Task: estimate the r2SCAN result for a neutral Au vacancy (VAu) (site 2 of 3) in Au4 Ge3 Sr2 Zn1 in #115 (30-atom host supercell).
Answer: electronic DOS in a window of about ±0.4 eV centered on the Fermi energy 0.405 states/eV per atom

Task: estimate the PBEsol result for Rh5Si2Ge in Pbam.
Answer: enthalpy of formation -0.7 eV atom⁻¹

Q: What does r2SCAN give for a (110)-oriented surface of Ge1 I3 In1 in #63 (slab thickness = 12.4 Å) (remark: doubtful: the cells may differ in a second way, such as a distortion that only some of them made, so their differences needn't come from the stated change)?
A: The surface energy σ is 0.1 J/m².

Q: What does HSE06 give for Nb at the Ti position (NbTi) in Ge1 N1 Ti2 in #194 (sublattice concentration 1/16)?
A: The electronic DOS in a window of about ±0.4 eV centered on the Fermi energy is 0.438 states/eV per atom.

Q: What does r2SCAN give for FeSn2 in I4/mcm (remark: not the ground state)?
A: The enthalpy of formation is 0.1 eV atom⁻¹.

Task: estimate the HSE06 result for a (100)-oriented surface of Rh1 Si2 Ti2 in #127 (slab thickness = 9.1 Å).
Answer: computed bandgap energy 0.0 eV

Q: What does BEEF-vdW give for a neutral In vacancy (VIn) in Al1 Ga1 In2 N4 in #38 (32-atom cell, μi = μi(pure element)) (remark: doubtful: it includes the strain energy of another functional's geometry)?
A: The formation energy E_f is 5.1 eV.

Q: What does TPSS give for a neutral S-on-Sn antisite (SSn) in Pt2 S1 Se7 Sn2 in #1 (36-atom cell, μi = μi(pure element)) (remark: doubtful: it includes the strain energy of another functional's geometry)?
A: The formation energy E_f is 2.5 eV.

Task: estimate the vdW-DF-cx result for a nanosheet of Se4 Sn3 in #166 (1-layer slab) (remark: doubtful: it includes the strain energy of another functional's geometry).
Answer: enthalpy of formation -0.4 eV atom⁻¹

Q: What does r2SCAN give for Au7 Ge2 In1 in #139?
A: The electronic DOS in a window of about ±0.2 eV centered on the Fermi energy is 0.338 states/eV per atom, the G_VRH is 11.00 GPa, the Young's modulus (Voigt–Reuss–Hill average) is 31.94 GPa, the single-crystal elastic constant C11 is 128.5 GPa, the single-crystal elastic constant C12 is 89.51 GPa and the single-crystal elastic constant C13 is 110.9 GPa.

Q: What does HSE06 give for a (110)-oriented surface of Mg1 O6 Si2 Zn1 in #15 (slab thickness = 12.9 Å)?
A: The mean nearest-neighbour distance is 1.685 Å, the film thickness t from the outermost nuclear positions is 12.59 Å and the minimum interatomic distance is 1.578 Å.

Task: estimate the r2SCAN result for La3 O4 Te4 Y1 in #5.
Answer: mean La–neighbor distance (4 nearest neighbors) 2.479 Å and mean Y–neighbor distance (4 nearest neighbors) 2.349 Å

Task: estimate the HSE06 result for a (0001)-oriented surface of Co2 Ga2 Sn1 in #164 (slab thickness = 4.9 Å).
Answer: computed bandgap energy 0.0 eV

Q: What does MACE-MPA-0 (machine-learned potential) give for Cu2 Ir1 Ni1 Ru2 in #12?
A: The enthalpy of formation is 0.1 eV atom⁻¹.

Q: What does WC give for a neutral Al vacancy (VAl) (next to 1 P and 3 Sb) in Al2 In3 P4 Sb1 in #8 (30-atom host supercell)?
A: The computed highest occupied to lowest unoccupied eigenvalue gap is 0.000 eV.

Task: estimate the r2SCAN result for Ru at the Y position (RuY) in B6 Y1 in #221 (sublattice concentration 1/8).
Answer: electronic DOS in a window of about ±0.4 eV centered on the Fermi energy 0.112 states/eV per atom

Q: What does WC give for Cu1 Na1 Rb1 Sb1 in #11 (remark: doubtful: it includes the strain energy of another functional's geometry)?
A: The enthalpy of formation is -0.3 eV atom⁻¹.

Q: What does HISS give for Hf1 Mn1 Rh1 Ti1 in #99?
A: The electronic DOS in a window of about ±0.4 eV centered on the Fermi energy is 0.176 states/eV per atom.

Task: estimate the r2SCAN result for Cs1 Rh1 Se2 in #166 (remark: doubtful).
Answer: hole effective mass mh* harmonically averaged over directions 0.958 m0

Task: estimate the r2SCAN+SOC result for Al4 N1 P3 in #38.
Answer: computed highest occupied to lowest unoccupied eigenvalue gap 0.088 eV

Task: estimate the LDA result for a (100)-oriented surface of Ca1 Ni3 Sb2 in #12 (slab thickness = 14.2 Å).
Answer: vacuum work function 4.2 eV

Task: estimate the PBEsol result for Ga6 In1 N3 P1 Sb3 in #8.
Answer: atomic volume 19 Å³/atom

Task: estimate the MS0 result for In3GaSc2P6 in C222.
Answer: enthalpy of formation -0.5 eV atom⁻¹

Task: estimate the HSE06 result for Ga1 Pd1 Rh1 in #107.
Answer: computed bandgap energy 0.0 eV